Simulation summary

OH-terminated a-WO₃ (4.1 OH/nm²) as a model for tungsten native oxide, (2,4-dimethylpentadienyl)(ethylcyclopentadienyl)ruthenium adsorbed, 1.46 nm² surface unit cell
functional: transition-state theory on HSE06-D3(BJ)//r²SCAN+rVV10
remark: not checked against measurements; one patch of a glass that a learned potential made
Arrhenius activation energy of molecular desorption at 250 °C: 1.06 eV
common logarithm of k_des in s⁻¹ for the molecularly adsorbed species leaving intact at 150 °C: 5.7
common logarithm of k_des in s⁻¹ for the molecularly adsorbed species leaving intact at 250 °C: 8.2
common logarithm of k_des in s⁻¹ for the molecularly adsorbed species leaving intact at 350 °C: 9.8
common logarithm of k_des in s⁻¹ for the molecularly adsorbed species leaving intact at 450 °C: 11.0

bare WC(0001), ending in W, reaction [C6H5N]H* + HfCl4 → [C6H5N]HfCl3* + HCl at a full inhibitor layer of aniline (bound by aniline → C6H6N* + ½ H2; 3.4 per nm²), 0.88 nm² cell, gas at 10 Pa
functional: transition-state theory on optB88-vdW//r²SCAN+rVV10
remark: not checked against measurements; from a constrained structure, not a true saddle; the layer has a lower form; the products lie above the transition state; with estimated vibrations
log10 of the forward rate constant from the adsorbed state (s⁻¹) at 250 °C: 1.0

bare W(110) slab, reaction [C6H12BO2]* + MoCl5 → Cl* + [C6H12BO2]MoCl4* at a full inhibitor layer of pinacolborane (bound by HBpin → BC6H12O2* + ½ H2; 2.7 per nm²), 1.48 nm² surface unit cell, gas-phase pressure of 10 Pa
functional: transition-state theory on optB88-vdW//r²SCAN+rVV10
remark: not checked against measurements; each molecule is taken to wait as the bound ion; from a constrained structure, not a true saddle; other bonds change too; the adsorbed precursor is ionized, so this holds only at about one per cell; the top may be a constrained point on the way into the layer; the top may be too high; with estimated vibrations
log10(r_net / s⁻¹) per site at 250 °C, competing reactions neglected: -11.1
log10(r_net / s⁻¹) per site at 400 °C, competing reactions neglected: -6.0
log10(r_net / s⁻¹) per site at 550 °C, competing reactions neglected: -3.8

amorphous HfO2 with 6.7 OH per nm², reaction C6H6O3P* + H* → C6H6 + HO3P* at a full inhibitor layer of phenylphosphonic acid (bound by PhPO3H2 + OH* → PC6H5O3* + H* + H2O; 3.3 per nm²), 1.19 nm² cell
functional: transition-state theory on r²SCAN+rVV10
remark: this method missed its lab check on layers' densities and losses; one patch of a glass that a learned potential made; other bonds change too
log10(k_rev/s⁻¹) at 250 °C: 8.0
Ea for desorption of the gaseous product (Arrhenius, 250 °C): 0.49 eV
log10 of the prefactor of desorption of the gaseous product in s⁻¹ at 250 °C: 15.6
lg(k_des/s⁻¹) for gaseous product desorption, T = 250 °C: 10.8

θ-TaN(0001), with a full layer of NH in the places of the next N, Mo(CO)6 adsorbed, 0.89 nm² cell, gas at 10 Pa
functional: transition-state theory on optB88-vdW//r²SCAN+rVV10
remark: not checked against measurements; its electronic state is in doubt
log10 θeq of the intact molecule at 250 °C, neglecting reactions: -8.4

OH-terminated a-MoO₃ (4.1 OH/nm²) as a model for molybdenum native oxide, reaction Ru(EtCp)2 → C14H17Ru* + H* (by C-H scission; Ru(EtCp)2 = bis(ethylcyclopentadienyl)ruthenium) at a full inhibitor layer of bis(dimethylamino)dimethylsilane (bound by SiMe2(NMe2)2 + H* → SiC4H12N* + C2H7N; 2.0 per nm²), less one molecule per cell,, 1.46 nm² surface unit cell
functional: HSE06-D3(BJ)//r²SCAN+rVV10
remark: not checked against measurements; from a constrained structure, not a true saddle; one patch of a glass that a learned potential made; the adsorbed precursor is ionized, so this holds only at about one per cell
activation barrier from the adsorbed state: 0.99 eV

a-Si₂N₂O with NH₂, OH and NH surface densities of 1.7, 3.4 and 3.4 nm⁻², reaction N-H* + Mo(PhEt)2 → N-Mo(PhEt)(PhEt·H)* (Mo(PhEt)2 = bis(ethylbenzene)molybdenum), 1.18 nm² surface unit cell
functional: HSE06-D3(BJ)//r²SCAN+rVV10
remark: not checked against measurements; its edge-sharing tetrahedra may be unusually reactive; one patch of a glass that a learned potential made; the slab has a lower form
reaction energy to the adsorbed products, relative to the separated reactants: 0.87 eV

bare Cu(111) slab, (1-ethyl-1,4-cyclohexadiene)(ethylbenzene)ruthenium adsorbed on a full inhibitor layer of acetylacetone (enol) (bound by Hacac → C5H7O2* + ½ H2; 2.7 per nm²), less one molecule per cell,, 1.48 nm² surface unit cell
functional: rev-vdW-DF2//r²SCAN+rVV10
remark: not checked against measurements; the inhibitors move aside, over an unknown barrier
E_ads of the molecule (negative = bound): -0.97 eV

bare Ru(0001) slab, H2O adsorbed on a full inhibitor layer of isopropanol (bound by iPrOH → C3H7O* + ½ H2; 3.8 per nm²), 1.57 nm² surface unit cell
functional: transition-state theory on rev-vdW-DF2//r²SCAN+rVV10
remark: r2SCAN+rVV10 missed its lab check on layers' densities and losses; includes a rearrangement of the surface
Arrhenius activation energy of molecular desorption at 250 °C: 0.44 eV
common logarithm of k_des in s⁻¹ for the molecularly adsorbed species leaving intact at 150 °C: 11.6
common logarithm of k_des in s⁻¹ for the molecularly adsorbed species leaving intact at 250 °C: 12.6

amorphous Al2O3 with 7.2 OH per nm², reaction Mo(CO)6 → Mo(CO)5* + CO at a full inhibitor layer of trimethoxy(phenyl)silane (bound by SiPh(OMe)3 + H* → SiC8H11O2* + CH4O; 1.8 per nm²), 1.11 nm² cell, gas at 10 Pa
functional: transition-state theory on optB88-vdW//r²SCAN+rVV10
remark: not checked against measurements; one patch of a glass that a learned potential made; the slab has a lower form; with estimated vibrations
log10 of the forward rate constant from the adsorbed state (s⁻¹) at 250 °C: -4.8

clean TiN(100) surface, (ethylcyclopentadienyl)(pyrrolyl)ruthenium adsorbed on a full inhibitor layer of acetic acid (bound by AcOH → C2H3O2* + ½ H2; 5.6 per nm²), 1.78 nm² surface unit cell
functional: optB88-vdW//r²SCAN+rVV10
remark: not checked against measurements; its electronic state is in doubt
E_ads of the molecule (negative = bound): -0.73 eV

bare Mo(110) slab, reaction Ru(tmm)(CO)3 → Ru(tmm)(CO)2* + CO* (Ru(tmm)(CO)3 = tricarbonyl(trimethylenemethane)ruthenium) at a full inhibitor layer of acetic acid (bound by AcOH → C2H3O* + O* + ½ H2; 3.9 per nm²), less one molecule per cell,, 1.54 nm² surface unit cell, gas-phase pressure of 10 Pa
functional: transition-state theory on r²SCAN+rVV10
remark: not checked against measurements; from a constrained structure, not a true saddle; the inhibitors move aside, over an unknown barrier; the top is only an upper limit; the top may be a constrained point on the way into the layer; with estimated vibrations
log10(r_net / s⁻¹) per site at 150 °C, competing reactions neglected: -9.8
log10(r_net / s⁻¹) per site at 250 °C, competing reactions neglected: -8.4
log10(r_net / s⁻¹) per site at 350 °C, competing reactions neglected: -7.5